Calculated properties

Formula  Case  Method  Remark  Result
near-interface N dangling bond back-bonded to three Ga for SiO2 on polar GaN faces  0.8 Å into the GaN from interface 2, the N face, (000-1), of GaN against SiO2, total charge +1, reaction: N-H + H on an anion → bare N + H2  hybrid DFT (HSE06)  one path at one site in one model; not checked against measurements  E(initial) − E(neutral DB) − E(H2, gas) − E(hole at GaN VBM) -4.92 eV
threefold-coordinated N with a dangling bond (bonded to three Ga) near the Al2O3/GaN(0001) interface  1.0 Å into the GaN from interface 2, the N face, (000-1), of GaN against Al2O3, total charge +1, reaction: among the atoms of N-H + H on an anion, a step that breaks N-H, O-H, Al-O, Al-O and Al-O and forms N-H, O-Al and O-H  HISS  one path at one site in one model; the reactants have a lower arrangement; not checked against measurements  E(initial) − E(neutral DB) − E(H2, gas) − E(hole at GaN VBM) -3.85 eV
N-Si2 dangling bond near the polar GaN/Si3N4 interfaces  1.8 Å into the amorphous Si3N4 from interface 2, the N face, (000-1), of GaN against Si3N4, total charge +1, reaction: among the atoms of N-H + H on an anion, a step that breaks N-H, N-Si and N-H and forms N-H, N-Si and N-H  HISS  one path at one site in one model; not checked against measurements  E(initial) − E(neutral DB) − E(H2, gas) − E(hole at GaN VBM) -5.47 eV; final-state energy relative to the isolated neutral dangling bond, gas-phase H2 and a hole at the GaN VBM -6.25 eV
dangling bond of N3≡Ga• type near the GaN(0001)/HfO2 interface  0.7 Å into the GaN from interface 1, the Ga face, (0001), of GaN against HfO2, total charge +1, reaction: Ga-H + H on an anion → bare Ga + H2  hybrid DFT (HSE06)  one path at one site in one model; not checked against measurements  E(initial) − E(neutral DB) − E(H2, gas) − E(hole at GaN VBM) -3.38 eV; saddle-point energy referenced to the lone neutral dangling bond, a free H2 molecule and a hole at the GaN VBM -2.56 eV; final-state energy relative to the isolated neutral dangling bond, gas-phase H2 and a hole at the GaN VBM -2.95 eV